| crystal | space group | functional | result |
|---|---|---|---|
| quaternary Heusler MnFeCoGa | F-43m | r²SCAN | Fe–Ga nearest-neighbor distance 2.51 angstrom; Mn–Co nearest-neighbor distance 2.51 angstrom; Mn–Fe nearest-neighbor distance 2.51 angstrom |
| orthorhombic Ag4SeF2 | Fdd2 | r²SCAN | Ag–F nearest-neighbor distance 2.31 angstrom; Ag–Se nearest-neighbor distance 2.60 angstrom |
| cubic Yb2CdPb | Fm-3m | r²SCAN | Yb–Cd nearest-neighbor distance 3.29 angstrom; Yb–Pb nearest-neighbor distance 3.29 angstrom |
| MnVP2O7 | C2 | r²SCAN+U | P–O nearest-neighbor distance 1.51 angstrom; V–O nearest-neighbor distance 2.12 angstrom; Mn–O nearest-neighbor distance 2.15 angstrom |
| orthorhombic Ba8RhPd3 | C222 | r²SCAN | Ba–Rh nearest-neighbor distance 3.06 angstrom; Ba–Pd nearest-neighbor distance 3.16 angstrom |
| hexagonal Y3CoGa3Ge2 | P-62m | r²SCAN | Co–Ga nearest-neighbor distance 2.59 angstrom; Ga–Ge nearest-neighbor distance 2.76 angstrom; Y–Co nearest-neighbor distance 2.76 angstrom |
| hexagonal SrCoGa3 | P63/mmc | r²SCAN | Co–Ga nearest-neighbor distance 2.26 angstrom; Sr–Ga nearest-neighbor distance 3.15 angstrom |
| triclinic Ag2HgSnI6 | P1 | r²SCAN+rVV10 | Hg–I nearest-neighbor distance 2.74 angstrom; Ag–I nearest-neighbor distance 2.76 angstrom; Sn–I nearest-neighbor distance 3.03 angstrom |
| CdAu2Br4 | I-42m | r²SCAN+rVV10 | Cd–Br nearest-neighbor distance 2.63 angstrom; Au–Br nearest-neighbor distance 2.66 angstrom |
| Ti2GeC | R-3m | r²SCAN | Ti–C nearest-neighbor distance 2.12 angstrom; Ti–Ge nearest-neighbor distance 2.76 angstrom |
| cubic MgNbNiIr | F-43m | r²SCAN | Mg–Ir nearest-neighbor distance 2.68 angstrom; Mg–Ni nearest-neighbor distance 2.68 angstrom; Nb–Ni nearest-neighbor distance 2.68 angstrom |
| Na2MgPuS4 | P2/m | r²SCAN | Mg–S nearest-neighbor distance 2.64 angstrom; Pu–S nearest-neighbor distance 2.65 angstrom; Na–S nearest-neighbor distance 2.87 angstrom |
| orthorhombic CsHg2S2Cl | Pmmn | r²SCAN+rVV10 | Hg–S nearest-neighbor distance 2.35 angstrom; Cs–S nearest-neighbor distance 3.38 angstrom; Cs–Cl nearest-neighbor distance 3.41 angstrom |
| rhombohedral Ho7FeI12 | R-3 | r²SCAN+rVV10 | Ho–Fe nearest-neighbor distance 2.57 angstrom; Ho–I nearest-neighbor distance 3.01 angstrom |
| Ba2Sc2Bi2As | I4/mmm | r²SCAN+rVV10 | Sc–As nearest-neighbor distance 2.54 angstrom; Ba–As nearest-neighbor distance 3.13 angstrom; Sc–Bi nearest-neighbor distance 3.30 angstrom |
| orthorhombic NaSb3O4Br2 | Amm2 | r²SCAN | Sb–O nearest-neighbor distance 2.13 angstrom; Na–O nearest-neighbor distance 2.46 angstrom; Na–Br nearest-neighbor distance 3.13 angstrom |